Computed values

| Formula | Symmetry | Functional | Electron band mass [m0] |
|---|---|---|---|
| C$_{13}$H$_{32}$Br$_{2}$N$_{2}$O$_{2}$ | P1, triclinic | r²SCAN+rVV10 | 0.80 |
| C$_{10}$H$_{8}$O$_{2}$ | P2$_{1}$, monoclinic | r²SCAN+rVV10 | 4.80 |